Simulation summary

fluorinated monoclinic ZrO2(001), with 7.5 bridging F per nm², etch step HBr(g) → Br (on 1 Zr) + H (on 1 O) (HBr splitting its H-Br bond, starting over Zr and O), 1.07 nm² cell
functional: HSE06-D3(BJ)//r²SCAN+rVV10
calculated band gap of the thin slab before the reaction step, including surface states: 5.55 eV
slab HOMO energy vs. vacuum before the reaction step: -8.92 eV
lowest unoccupied level of the slab relative to the vacuum level before reaction: -3.36 eV
calculated post-reaction thin-slab bandgap (products adsorbed, surface states included): 4.12 eV

MgSiO3 glass, reaction Mg-O + HCl → Mg-Cl + H-O of one molecule with one Mg-O bond, lowest-lying among such bonds considered
functional: r²SCAN on r²SCAN+rVV10 geometries
remark: the same calculation in r2SCAN+rVV10 missed its lab check on reaction energies; a learned potential made the glass; the search is unsure in glasses with a metal; the attacked bond doesn't fully break
energy of the product minus that of the free molecule plus the empty glass: -1.41 eV

hydroxylated monoclinic HfO2(-111), with 2.3 terminal OH and 2.3 bridging OH per nm², Ti atom (in C6H15O3Ti; bonded to 3 O, and to 2 O of the surface) of the adsorbed product of the step O-Ti(OiPr)3* + H2O → O-Ti(OH)(OiPr)2* + iPrOH (earlier: Ti(OiPr)4 binds at O-H and loses OiPr as iPrOH), coverage 0.76 per nm²
functional: PBEsol ΔSCF on r²SCAN+rVV10 geometries
remark: not checked against measurements; the product may have lower forms; less sure for a transition metal in a compound
core-level Ti 2p3/2 binding-energy shift (relative to Ti bonded to 4 O in gaseous Ti(OiPr)4): 0.18 eV

a-InGaZnO (In:Ga:Zn = 5:1:6), O atom (bonded to 2 In and 2 Zn; 3.36 Å from the defect) at an O vacancy (charge 0; the missing O was bonded to 4 Zn; nearest metals Zn at 1.5 Å, Zn at 1.6 Å, Zn at 1.7 Å, Zn at 2.9 Å and Zn at 3.2 Å)
functional: HSE06 on r²SCAN geometries
remark: such values missed their lab check; a learned potential made the glass
¹⁷O NMR quadrupolar coupling parameter C_Q: 5.77 MHz

AlF2I(a) → AlFI(a) + F(a) on the Al-terminated (10-11) face of Ni2Al3
functional: r²SCAN+rVV10//rev-vdW-DF2
remark: the same calculation in rev-vdW-DF2 missed its lab check
transition-state energy relative to the adsorbed reactant: 0.76 eV
transition-state level on the energy profile, with the gas-phase reactant as zero: -2.12 eV

regular Si-Si bond with added H and F near the interface of SiO2 on Si(001) (model 3), located in Si, interface 1 at a distance of 1.6 Å
functional: r²SCAN
remark: one site in one model; shallow levels aren't counted; its depth differs with its charge
stable defect charge state q from VBM to CBM of Si: 0.00 e

amorphous InZnO_x (In/Zn = 1/3), O atom (bonded to 3 In and 1 Zn; 2.74 Å from the defect) at an O vacancy (charge +2; the missing O was bonded to 1 In and 3 Zn; nearest metals Zn at 2.3 Å, In at 2.3 Å, Zn at 2.6 Å, Zn at 2.7 Å and Zn at 2.7 Å)
functional: LAK on r²SCAN geometries
remark: such values missed their lab check; a learned potential made the glass
¹⁷O NMR quadrupolar coupling parameter C_Q: 1.63 MHz

wurtzite AlN in P6_3mc, no. 186, zirconium dopant on an aluminum site, charge 0, spin 1/2, about Cs symmetry, nucleus: N with 3 Al at 1.87 Å and 1 Zr at 2.22 Å, 2.22 Å from the atom with the most spin
functional: PBEsol on HSE06 geometries
isotropic hyperfine parameter A_iso of ¹⁴N: -2.65 MHz
dipolar hyperfine coupling T of ¹⁴N (A∥ = A_iso + 2T): 1.43 MHz
quadrupolar coupling constant CQ for nitrogen-14: 0.41 MHz
site spin magnetisation (Voronoi-cell integration): 0.053 electrons

amorphous GaZnO_x (Ga/Zn = 2/1), Ga atom (with a share of the trapped electrons; neighbours O at 1.86, 1.88 and 2.03 Å; nearest metal Ga at 2.55 Å; 1.73 Å from the defect) at an O vacancy holding one H (charge -1; as H on metal; the missing O was bonded to 3 Ga; nearest metals Ga at 1.6 Å, Ga at 1.7 Å, Ga at 2.2 Å, Zn at 3.3 Å and Ga at 3.5 Å)
functional: LAK on r²SCAN geometries
remark: such values missed their lab check; a learned potential made the glass; metals trap two of the electrons
⁷¹Ga NMR quadrupolar coupling parameter C_Q: 24.4 MHz
electric field gradient asymmetry parameter: 0.56

bare wurtzite ZnO(10-10), ligand transfer O* + SiF4 → O-SiF3* + F*, which hands F to a top Zn atom (originally bonded to 3 O), 1.34 nm² cell
functional: rev-vdW-DF2//r²SCAN+rVV10
remark: not checked against measurements; a higher saddle may lie on the way; the saddle covers only a later part of the step
reaction barrier with respect to the adsorbed reactant: 0.42 eV
TS energy relative to separated reactants: -1.09 eV

Si(100)-(2×1), with one NH2 and one H on each dimer, and every NH2 on the same side of the row, N atom (bonded to 3 Si of the surface) of reacted NF3 (split into N (on Si) and 3 × F (on Si)), coverage 0.85 per nm²
functional: HSE06 ΔSCF on r²SCAN+rVV10 geometries
remark: not checked against measurements; other products may be lower
N 1s CLS relative to N coordinated to 3 F in an isolated NF3 molecule: -13.15 eV

a single Ir adatom on Os(0001)
functional: PBEsol
remark: the same calculation in r2SCAN+rVV10 missed its lab check on barriers
hopping diffusion barrier E_hop along the lowest-barrier direction: 0.684 eV

interstitial fluorine in amorphous indium gallium oxide (In:Ga = 1:1)
functional: r²SCAN
remark: a learned potential made the glass; not checked against measurements; a lower hop is often missed; one hop doesn't show how mobile it is
spread (standard deviation) across sites of the lowest one-hop diffusion barrier of F, charge -1: 0.25 eV

gas-phase formation of MoO(SiCl3)F3 and SiCl3F from MoOF4 and Si2Cl6 by silylation
functional: transition-state theory with Eckart tunneling on PBE0-D3(BJ)//ωB97X-D3(BJ)
remark: not checked against measurements
decadic logarithm of the reaction rate constant in cm³ per molecule per second at 100 °C in the high-pressure limit: -36.8
decadic logarithm of the reaction rate constant in cm³ per molecule per second at 200 °C in the high-pressure limit: -32.3
decadic logarithm of the reaction rate constant in cm³ per molecule per second at 300 °C in the high-pressure limit: -29.3
decadic logarithm of the reaction rate constant in cm³ per molecule per second at 400 °C in the high-pressure limit: -27.1

the reaction Ti(N(CH3)2)3(Cp)* → Ti(CH3NCH2)(N(CH3)2)2(Cp)* + H* on Si-terminated C54-TiSi2(111) precovered with 13.2 H per nm², 1.82 nm² cell
functional: rev-vdW-DF2
remark: this method missed its lab check on clean surfaces' barriers; the layer has a lower arrangement that the search missed; the surface itself rearranges; counts from the reactant's rearranged layer; the top may be too high, as its layer is in a higher form than the reactant's; the search may have missed a lower arrangement of the layer; may include a further rebuilding of the surface; no saddle, and the path may rise further
barrier along the proposed path, relative to the gas-phase reactant: 0.39 eV

gas-phase protolysis Co(EtCp)2 + HCl → Co(EtCp)Cl + EtCpH, EtCpH: 1-ethylcyclopentadiene
functional: PW6B95-D3(BJ)//ωB97X-D3(BJ)
remark: the same calculation in ωB97M-V missed its lab check on activation energies; part of the path wasn't followed, so the barrier may be higher
enthalpy of activation at 298 K relative to the separated reactants on the quartet path: 55.2 kJ mol⁻¹